Calculated properties

Compound  System  Theory  H...O separation between the hydrogen of the defect and the closest acceptor it points towards [Å]  N–H bond length at the defect [Å]  Total spin moment m_spin [μ_B]
quartz-type germanium(IV) oxide  defect pair of a N-on-O substitution and H in an interstitial position, q = +1, point group C1  DFT (r2SCAN)  2.143  1.036  1